{"compound": "MnAgIn2Te4", "space_group": "I-42m", "method": "GAM", "cell volume per atom [Å³ per atom]": 38.5}
{"compound": "RuWO5", "space_group": "C2/c, #15", "method": "DFT-PBEsol", "average nearest-neighbor distance at the 4-coordinate Ru site [angstrom]": 1.827}
{"compound": "SnGe4S3Te2", "space_group": "R3m", "method": "DFT-HSE06", "calculated E_g^dir [eV]": 0.895}
{"compound": "Ca3Al3Sn2NbO14", "space_group": "P321", "method": "WC", "calculated electronic band gap [eV]": 3.08}
{"compound": "Ag4Cl2IBr", "space_group": "I-4, #82", "method": "DFT-r2SCAN", "directional harmonic mean hole mass ⟨1/m_h*⟩⁻¹ [m0]": 0.720}
{"compound": "beta-diplatinum silicide", "system": "+4.5% shear strain between [1-100] and [11-20]", "method": "LAK", "density of states N(E) averaged over approximately E_F ± 0.2 eV [states/eV per atom]": 0.193}
{"compound": "Sc4Ag2CuAl", "space_group": "R-3m, #166", "method": "DFT-PBEsol", "compression modulus [GPa]": 91}
{"compound": "PbAs2O2F8", "space_group": "P-1, #2", "method": "DFT-HSE06", "calculated E_g^dir [eV]": 5.011}
{"compound": "SrCu2GeSe4", "space_group": "P3221, #154", "system": "on the lattice of SrCu2GeS4", "method": "DFT-PBEsol", "calculated E_g^dir [eV]": 1.105}
{"compound": "HgHfN2", "space_group": "P3m1, #156", "method": "DFT (LDA)", "directional harmonic mean hole mass ⟨1/m_h*⟩⁻¹ [m0]": 0.250}
{"compound": "Zr3Si4C7", "space_group": "R3m", "method": "SOGGA", "remark": "doubtful: it includes the strain energy of another functional's geometry", "ΔH_f [eV atom⁻¹]": 0.00}
{"compound": "HfSnPt3Se10", "space_group": "P3m1, #156", "method": "DFT (LDA)", "remark": "doubtful: it includes the strain energy of another functional's geometry", "ΔH_f [eV atom⁻¹]": -0.54}